Calculated properties

r²SCAN gives Sm5Tb3N8 [R-3m] a CBM effective mass of 0.15 m0. r2SCAN+U predicts that Li4GaCr3O8 [P2/m] has a CBM effective mass of 4.50 m0. r2SCAN+rVV10 predicts that monoclinic C4H3N2O3PZn [P21/c, no. 14] has a CBM effective mass of 21.00 m0. r²SCAN predicts that tetragonal Mn2RhS4 [P4122, no. 91] has a CBM effective mass of 1.40 m0. r²SCAN predicts that BiRhO3 [R3c] has a CBM effective mass of 1.10 m0. r2SCAN+rVV10 gives Ge3TeSe2 [Cmc21] a CBM effective mass of 0.47 m0. r2SCAN+rVV10 gives monoclinic C8H8O14P2Sn4 [P21/c, no. 14] a CBM effective mass of 38.00 m0. r²SCAN predicts that Bi3SbO7 [P-1] has a CBM effective mass of 0.86 m0. r²SCAN gives Sr2CoPN [P21/m] a CBM effective mass of 3.30 m0. r²SCAN gives triclinic bikitaite (LiAlSi2O6·H2O) a CBM effective mass of 0.53 m0. r2SCAN+rVV10 predicts that monoclinic C14H10Cl2Fe2O4Si [C2/c, no. 15] has a CBM effective mass of 9.60 m0. r2SCAN+rVV10 gives monoclinic C2H8NCl [P21/m, no. 11] a CBM effective mass of 0.87 m0.